DFT results

[r²SCAN ΔSCF on r²SCAN+rVV10 geometries] hydroxylated monoclinic ZrO2(-111), with 4.5 bridging OH per nm², surface Zr atom (bonded to 7 O and H; 1.7 Å below the adsorbate-free surface's top heavy atom) beside intact adsorbed trisilylamine, coverage 0.75 per nm² (remark: its lab check passed, but had no case like this; less sure for a transition metal in a compound): Zr 3d5/2 core-level shift with respect to the substrate line = 0.11 eV, initial-state component of the Zr 3d5/2 binding energy shift with respect to the substrate line = 0.13 eV, final-state term of ΔEB(Zr 3d5/2) relative to the substrate peak = -0.02 eV
[PBEsol ΔSCF on r²SCAN+rVV10 geometries] bare (10-10) β-Si3N4, Zr atom (in Cl2Zr; bonded to 2 Cl, and to 3 N of the surface) of reacted ZrCl4 (split into Cl2Zr (on N and Si) and 2 × Cl (on Si)), coverage 0.76 per nm² (remark: not checked against measurements; other products may be lower; less sure, as electrons probably drifted into a level that the hole pulls down; less sure for a transition metal in a compound): ΔBE(Zr 3d5/2) vs. gas-phase ZrCl4 (reference Zr bonded to 4 Cl) = -1.59 eV